{"formula": "strontium dithionate", "sg": "R3̄m", "xc": "DFT-r2SCAN", "remark": "without LO-TO splitting", "highest optical phonon frequency at Γ [1/cm]": 1254}
{"formula": "B3 beryllium selenide", "xc": "DFT-HSE06", "theoretical Eg^dir [eV]": 5.44, "theoretical band-gap energy (incl. SOC) [eV]": 3.32, "experiment": "smallest direct gap 5.5 eV (zincblende, direct gap at zone centre), band gap 4.2 eV"}
{"formula": "germanium(IV) oxide", "sg": "Pbcn", "xc": "DFT-HSE06", "theoretical band-gap energy [eV]": 4.07, "experiment": "GeO2 (rutile, P42/mnm): band gap 4.68 eV"}
{"formula": "Lu2W3O12", "sg": "R-3c", "xc": "DFT-r2SCAN", "bulk modulus B [GPa]": 51}
{"formula": "Cs4 Ga3 Sb13 Zn7", "sg": "R3c", "xc": "DFT-HSE06", "theoretical band-gap energy [eV]": 0.36}
{"formula": "Hg2 Pd5 Ti1", "sg": "I4/mmm", "xc": "DFT-r2SCAN", "atomic volume [Å3/atom]": 16.2}
{"formula": "Ag1 Al1 O4 Zn2", "sg": "I4̄2m", "xc": "Boltzmann equation in r²SCAN", "ratio of coherence conductivity κc to total lattice thermal conductivity κL at 300 K (BTE with the r2SCAN functional) [%]": 5.21, "max/min LTC anisotropy at 300 K (DFT-r2SCAN + BTE)": 1.24, "r2SCAN BTE phonon thermal conductivity κph in the direction of poorest heat conduction at 300 K [W m-1 K-1]": 3.66, "⟨Γ/ω⟩ (phonon BTE, r2SCAN, 300 K) [%]": 2.39, "avg. lattice thermal conductivity (LTC) at 300 K with the r2SCAN meta-GGA [W m-1 K-1]": 4.3}
{"formula": "rock-salt YN", "sg": "Fm-3m", "case": "temperature: 300", "xc": "Boltzmann equation in the hybrid HSE06", "direction-averaged lattice thermal conductivity κ_lat at 300 K from the HSE06 phonon BTE [W m-1 K-1]": 21.35, "lattice thermal conductivity along the least conductive direction at 300 K (BTE, HSE06) [W m-1 K-1]": 21.35, "anisotropy factor κ_lat(max)/κ_lat(min) at T = 300 K from the BTE with the HSE06 hybrid functional": 1.00, "HSE06 mean relative line width of the phonon modes at 300 K from the Peierls-Boltzmann equation [%]": 1.76, "ratio of coherences' conductivity κC to total lattice thermal conductivity at 300 K (Boltzmann equation, HSE06) [%]": 0.75}
{"formula": "Li2 Lu2 N7 Y4", "sg": "R3̄m", "case": "spin-orbit: if heavy", "xc": "the Boltzmann equation for a metal (r²SCAN, scaled by Ziman's formula, with PBEsol's spin-orbit correction)", "electrical resistivity due to phonon scattering at 77 K in the Ziman approximation, using r2SCAN with any correction for spin-orbit interaction [μΩ·cm]": 4.04}
{"formula": "K2 Na1 S3 Sb1 Se1", "sg": "Cmc2₁", "xc": "r²SCAN+rVV10", "theoretical Eg^dir [eV]": 2.12}
{"formula": "In3 Ti5", "sg": "P6₃/mcm", "case": "(101̄1) slab", "xc": "DFT-r2SCAN", "surface energy [J/m²]": 1.44}
{"formula": "Cs4 O1 Rb2", "sg": "I4/mmm", "xc": "DFT-r2SCAN", "shear modulus [GPa]": 2, "Young's modulus [GPa]": 5}
{"formula": "Ga4 Mn1 S8 Zn1", "sg": "P4̄", "xc": "DFT-r2SCAN", "remark": "the magnetic order is undecided", "net spin moment [μB/atom]": 0.00}
{"formula": "Li3PS4", "sg": "Pmn21", "case": "gap: G0W0, wavelength: 193, period: 100, width: 30, height: 150", "xc": "Meep, on r²SCAN+rVV10 with the gap of G0W0@r²SCAN", "WGP extinction ratio at 193 nm [dB]": 11.9, "WGP transmittance at 193 nm [%]": 28}
{"formula": "B6 H11 N5 O7", "sg": "P1̄", "case": "(010) slab", "xc": "r²SCAN+rVV10", "valence band maximum below the vacuum level [eV]": 6.49}
{"formula": "Al2 Cu1 Dy1 Zn1", "sg": "I4mm", "xc": "DFT-r2SCAN", "intrinsic resistivity at 300 K [μΩ·cm]": 10.1}